DFT results

DFT-LDA predicts that the Mn impurity in the Σ19 (116)[1-10] symmetric tilt boundary of bcc molybdenum (replacing Mo, 1.63 solute atoms per nm²) (remark: the functionals differ on the solute's moment) has a magnetic moment of the Mn solute of 0.00 μB.

DFT (PBEsol) gives Mn at the Σ11 STGB (boundary plane (332), tilt axis [1-10]) in fcc Cu (replacing Cu, 3.34 solute atoms per nm²) a magnetic moment of the Mn solute of 3.50 μB.

DFT-LDA predicts that Mn at the Σ11 STGB (boundary plane (113), tilt axis [1-10]) in fcc Rh (replacing Rh, 1.19 solute atoms per nm²) has a magnetic moment of the Mn solute of 2.78 μB.

DFT-LDA predicts that Σ3 (112)[1-10] symmetric tilt grain boundary of CsCl-structured NiAl with substitutional Mn on Al sites (segregant areal density 4.98 nm^-2) has a magnetic moment of the Mn solute of 3.00 μB.